[r2SCAN] Co2ZrLaSi2 [P-3m1, #164]: density = 6.329 g/cm³, mean distance to the nearest neighbour = 2.586 Å, lattice constant a = 4.146 Å, lattice constant c = 7.124 Å, mean distance from Si to its 4 nearest neighbours = 2.458 Å
[r2SCAN] A15 PtMo3 [Pm-3n, #223]: density = 12.92 g/cm³, mean distance to the nearest neighbour = 2.568 Å, lattice constant a = 4.989 Å, mean distance from Pt to its 12 nearest neighbours = 2.789 Å [expt.: a = 4.989 Å (A15)]
[r2SCAN] CdTlAu2Sc4 [P4/mmm, #123], 1 + 1 superlattice: density = 8.829 g/cm³, mean distance to the nearest neighbour = 2.961 Å, lattice constant a = 3.432 Å, lattice constant c = 14.22 Å, mean distance from Tl to its 14 nearest neighbours = 3.293 Å, mean distance from Cd to its 14 nearest neighbours = 3.219 Å
[HSE06] CsAlAsH [P3m1]: density = 3.940 g/cm³, mean distance to the nearest neighbour = 2.152 Å, lattice constant a = 4.145 Å, lattice constant c = 6.680 Å, mean distance from As to its 3 nearest neighbours = 2.506 Å
[r2SCAN] InNi2Cu2Y [Imm2, #44], 1 + 1 superlattice: density = 8.348 g/cm³, mean distance to the nearest neighbour = 2.629 Å, lattice constant a = 4.994 Å, lattice constant b = 5.077 Å, lattice constant c = 7.033 Å, mean distance from Ni to its 6 nearest neighbours = 2.514 Å
[HSE06+D3] Ge2InGaBi2Se2 [P3m1, #156], 1 + 1 superlattice: density = 6.313 g/cm³, mean distance to the nearest neighbour = 2.586 Å, lattice constant a = 4.103 Å, lattice constant c = 16.34 Å, mean distance from Ga to its 4 nearest neighbours = 2.529 Å, mean distance from In to its 4 nearest neighbours = 2.647 Å
[r2SCAN] Au4AgSr [P-6m2, #187]: density = 12.77 g/cm³, mean distance to the nearest neighbour = 2.892 Å, lattice constant a = 5.630 Å, lattice constant c = 4.660 Å, mean distance from Ag to its 6 nearest neighbours = 2.838 Å
[r2SCAN] Ga2Cu3NiHf2 [P3m1, #156]: density = 10.59 g/cm³, mean distance to the nearest neighbour = 2.516 Å, lattice constant a = 4.128 Å, lattice constant c = 7.923 Å, mean distance from Ga to its 6 nearest neighbours = 2.486 Å
[r2SCAN] Co2TiAsP [P3m1, #156], 1 + 1 superlattice: density = 6.604 g/cm³, mean distance to the nearest neighbour = 2.261 Å, lattice constant a = 3.681 Å, lattice constant c = 5.820 Å, mean distance from P to its 4 nearest neighbours = 2.181 Å, mean distance from As to its 4 nearest neighbours = 2.258 Å
[r2SCAN] Ga4In2AuCuLa2 [Pmm2, #25], 1 + 1 superlattice: density = 8.121 g/cm³, mean distance to the nearest neighbour = 2.672 Å, lattice constant a = 4.366 Å, lattice constant b = 4.438 Å, lattice constant c = 11.05 Å, mean distance from Cu to its 5 nearest neighbours = 2.518 Å
[PBEsol] Cd6YLa [P4/mmm, #123], 3 + 3 superlattice: density = 8.164 g/cm³, mean distance to the nearest neighbour = 3.084 Å, lattice constant a = 5.055 Å, lattice constant c = 21.54 Å, mean distance from Y to its 8 nearest neighbours = 3.064 Å, mean distance from La to its 8 nearest neighbours = 3.137 Å
[r2SCAN] Au8PtBa3 [R-3m, #166]: density = 13.18 g/cm³, mean distance to the nearest neighbour = 2.989 Å, lattice constant a = 5.750 Å, lattice constant c = 28.82 Å, mean distance from Au to its 6 nearest neighbours = 2.889 Å
[r2SCAN] MgCaCs2Sb2 [P-4m2, #115]: density = 3.954 g/cm³, mean distance to the nearest neighbour = 3.379 Å, lattice constant a = 5.187 Å, lattice constant c = 8.955 Å, mean distance from Cs to its 9 nearest neighbours = 4.065 Å
[HSE06] ZnGePSb [Cc, #9]: density = 5.040 g/cm³, mean distance to the nearest neighbour = 2.428 Å, lattice constant a = 8.215 Å, lattice constant b = 8.220 Å, lattice constant c = 6.943 Å, β of the conventional cell = 125.2 °
[HSE06] Ti2CdZnO6 [R3, #146], 2 + 2 superlattice: density = 5.669 g/cm³, mean distance to the nearest neighbour = 1.910 Å, lattice constant a = 5.220 Å, lattice constant c = 27.52 Å, mean distance from Zn to its 6 nearest neighbours = 2.170 Å, mean distance from Cd to its 6 nearest neighbours = 2.319 Å
[r2SCAN] Nb2S3 [P2_1/m, #11]: density = 5.146 g/cm³, mean distance to the nearest neighbour = 2.457 Å, lattice constant a = 6.227 Å, lattice constant b = 3.374 Å, lattice constant c = 8.879 Å, β of the conventional cell = 102.7 ° [expt.: Nb2S3 (phase not stated): density = 5.9 g/cm³ (pycnometry)]
[PBEsol] InBiAsP [R3m, #160], 1 + 1 superlattice: density = 7.607 g/cm³, mean distance to the nearest neighbour = 2.791 Å, lattice constant a = 3.943 Å, lattice constant c = 20.90 Å, mean distance from As to its 6 nearest neighbours = 2.922 Å, mean distance from P to its 6 nearest neighbours = 2.821 Å
[r2SCAN] PtPdV [Pmmn, #59], 2 + 2 superlattice: density = 13.68 g/cm³, mean distance to the nearest neighbour = 2.663 Å, lattice constant a = 2.721 Å, lattice constant b = 8.322 Å, lattice constant c = 7.560 Å, mean distance from Pt to its 12 nearest neighbours = 2.726 Å
[r2SCAN] ScNi4Au [F-43m]: density = 10.25 g/cm³, mean distance to the nearest neighbour = 2.523 Å, lattice constant a = 6.760 Å, mean distance from Au to its 16 nearest neighbours = 2.833 Å [expt.: a = 6.828 Å (MgSnCu4 type, X-ray powder diffraction)]
[HSE06] Zn2NaCsAsP [P4mm, #99], 1 + 1 superlattice: density = 4.223 g/cm³, mean distance to the nearest neighbour = 2.772 Å, lattice constant a = 4.188 Å, lattice constant c = 8.801 Å, mean distance from P to its 4 nearest neighbours = 2.481 Å, mean distance from As to its 4 nearest neighbours = 2.646 Å
[r2SCAN] La4MgAgPb2 [P4/mmm], 1 + 1 superlattice: density = 7.419 g/cm³, mean distance to the nearest neighbour = 3.408 Å, lattice constant a = 5.557 Å, lattice constant c = 7.989 Å, mean distance from Ag to its 8 nearest neighbours = 3.394 Å, mean distance from Mg to its 8 nearest neighbours = 3.450 Å
[r2SCAN] Rh2PtTi2Al2 [R3m], 1 + 1 superlattice: density = 8.420 g/cm³, mean distance to the nearest neighbour = 2.554 Å, lattice constant a = 4.267 Å, lattice constant c = 20.66 Å, mean distance from Al to its 11 nearest neighbours = 2.783 Å, mean distance from Ti to its 11 nearest neighbours = 2.786 Å
[r2SCAN] Sn2Sr3Ba3O2 [R-3m, #166], 1 + 1 superlattice: density = 5.230 g/cm³, mean distance to the nearest neighbour = 2.860 Å, lattice constant a = 7.500 Å, lattice constant c = 18.46 Å, mean distance from Sr to its 2 nearest neighbours = 2.573 Å
[r2SCAN] ScLuNAs [P2_1/m, #11], 2 + 2 superlattice: density = 7.725 g/cm³, mean distance to the nearest neighbour = 2.464 Å, lattice constant a = 7.343 Å, lattice constant b = 3.539 Å, lattice constant c = 10.23 Å, β of the conventional cell = 92.75 °
[PBEsol] In4CoFe3 [P4/mmm, #123] (remark: doubtful): density = 9.373 g/cm³, mean distance to the nearest neighbour = 2.693 Å, lattice constant a = 3.076 Å, lattice constant c = 12.84 Å, mean distance from In to its 8 nearest neighbours = 2.703 Å
[r2SCAN] Ir6WNb [P-6m2, #187], 1 + 1 superlattice: density = 20.21 g/cm³, mean distance to the nearest neighbour = 2.725 Å, lattice constant a = 5.537 Å, lattice constant c = 4.427 Å, mean distance from W to its 12 nearest neighbours = 2.749 Å, mean distance from Nb to its 12 nearest neighbours = 2.757 Å
[r2SCAN] Ti2CuAl3 [P-6m2]: density = 4.377 g/cm³, mean distance to the nearest neighbour = 2.589 Å, lattice constant a = 4.276 Å, lattice constant c = 5.757 Å, mean distance from Ti to its 14 nearest neighbours = 2.861 Å
[r2SCAN] HfNbSi2C4 [Pm], 1 + 1 superlattice: density = 6.366 g/cm³, mean distance to the nearest neighbour = 1.932 Å, lattice constant a = 4.825 Å, lattice constant b = 3.293 Å, lattice constant c = 6.166 Å, β of the conventional cell = 90.52 °
[r2SCAN] Ba2La4FeCo [R3m], 1 + 1 superlattice: density = 5.347 g/cm³, mean distance to the nearest neighbour = 3.099 Å, lattice constant a = 4.157 Å, lattice constant c = 58.82 Å, mean distance from Co to its 6 nearest neighbours = 2.785 Å, mean distance from Fe to its 6 nearest neighbours = 2.764 Å
[HSE06] AgCuCaSr3Sb2 [Pmm2, #25], 1 + 1 superlattice: density = 4.974 g/cm³, mean distance to the nearest neighbour = 3.359 Å, lattice constant a = 5.522 Å, lattice constant b = 5.542 Å, lattice constant c = 7.831 Å, mean distance from Cu to its 14 nearest neighbours = 3.608 Å
[PBEsol] Pt4Fe2WMo [P4/mmm, #123], 2 + 2 superlattice: density = 17.11 g/cm³, mean distance to the nearest neighbour = 2.688 Å, lattice constant a = 2.712 Å, lattice constant c = 30.92 Å, mean distance from W to its 12 nearest neighbours = 2.748 Å, mean distance from Mo to its 12 nearest neighbours = 2.746 Å
[r2SCAN] Zr6SnPb [P-3m1], 2 + 2 superlattice: density = 8.019 g/cm³, mean distance to the nearest neighbour = 3.156 Å, lattice constant a = 6.334 Å, lattice constant c = 10.41 Å, mean distance from Sn to its 12 nearest neighbours = 3.163 Å, mean distance from Pb to its 12 nearest neighbours = 3.181 Å